Crystal & Case & Method & Remark & Mean bond angle at the anions that join octahedra [degrees] & Largest deviation of a cell angle from 90° [degrees] \\
\hline
perovskite SrTiO$_3$:Ca (4 Ca_Sr per 8 f.u.) & one quasi-random cell, (111) film at 0% biaxial strain, space group P1, pseudocubic axes a ≤ b ≤ c & LDA & not checked against measurements; the perovskite cell's tilts and polarity may come from its cation order & 159.8 & 0.3 \\